DFT results

* (101) BaCdSbF surface in No. 129, Sb termination above CdF, from the bulk band edges: HSE06 EA 3.53 eV
* potassium tetrafluoroargentate(II) in No. 14, (10-2) slab, K termination above F and F, from the bulk band edges: r2SCAN EA 4.08 eV
* (110) SrCoGe2O6 surface in No. 15, O termination above CoO, from the bulk band edges: HSE06 EA 3.46 eV
* (110) stannite Cu2ZnSiTe4 surface in No. 121, a half layer of Cu2Te2 termination above ZnSiTe2, from the bulk band edges: HSE06 EA 4.27 eV
* (010) CdGeAsP surface in No. 9, CdAs termination above Ge, from the bulk band edges: HSE06 EA 4.27 eV
* Ca3MgTe4 in Cmmm, (010) surface, ending in CaMgTe2 over Ca2Te2, from the bulk band edges: r2SCAN+rVV10 EA 3.03 eV
* gadolinium yttrium oxide GdY15O24 in No. 5, (110) slab, Y3O6 termination above Y, from the bulk band edges: r2SCAN EA 0.52 eV
* calcium lutetium ruthenium oxide Ca2LuRuO6 in No. 14, (10-1) slab, O termination above O, O and Ca, from the bulk band edges: r2SCAN EA 4.19 eV
* SrZnTi2O6 in C2/c, (110) surface, ending in O over Sr, from the bulk band edges: HSE06 EA 2.00 eV
* (102) defect chalcopyrite cadmium gallium selenide surface, Se termination above CdGa2Se3, from the bulk band edges: r2SCAN+rVV10 EA 4.45 eV
* CaSnSiO5 in C2/c, (11-2) surface, ending in O over O and O, from the bulk band edges: HSE06 EA 4.09 eV
* (103) Sr2Cu2ZnO2S2 surface in No. 139, Sr termination above Cu, from the bulk band edges: r2SCAN EA 1.56 eV
* (11-23) huntite-type neodymium ferroborate surface, O termination above 2 O and B, from the bulk band edges: r2SCAN+U (remark: 4f levels left out) EA 4.19 eV
* (0001) zinc hexafluorostannate surface in No. 148, a half layer of Zn termination above 3 F, from the bulk band edges: HSE06 EA 5.72 eV
* (11-1) ordered Mg0.25Zn0.75O surface in No. 8, MgZnO2 termination above Zn2O2, from the bulk band edges: HSE06 EA 3.35 eV
* indium aluminum nitride In2AlN3 in No. 36, (310) slab, N termination above In, from the bulk band edges: HSE06 EA 3.99 eV
* (100) gallium phosphide surface, a half layer of Ga termination above P, from the bulk band edges: HSE06 EA 3.00 eV; vs measured: electron affinity = 3.4 eV ((100) face, cleaned and annealed surface, UV photoemission)
* barium iron selenide Ba4Fe3Se10 in No. 14, (011) slab, Ba termination above Se, from the bulk band edges: r2SCAN+rVV10 EA 3.96 eV
* (10-17) ordered MgSe0.5S0.5 surface in No. 166, a half layer of S termination above Mg, from the bulk band edges: HSE06 EA 3.10 eV
* BaLaBS4 in P21/m, (10-1) surface, ending in B over S, from the bulk band edges: HSE06 EA 2.38 eV
* (001) C4H14Br4N2Pb surface in No. 2, a half layer of Pb termination above 2 Br, from the bulk band edges: HSE06 EA 2.35 eV
* ScWN3 in R3c, (11-20) surface, ending in half a plane of N over half a plane of N and N, from the bulk band edges: HSE06 EA 4.41 eV
* (11-20) Ag3NSeO3 surface in No. 161, Ag termination above O, from the bulk band edges: r2SCAN EA 4.52 eV
* (0001) ordered GeTe0.5Se0.5 surface in No. 166, a half layer of Ge termination above Te, from the bulk band edges: HSE06 EA 3.80 eV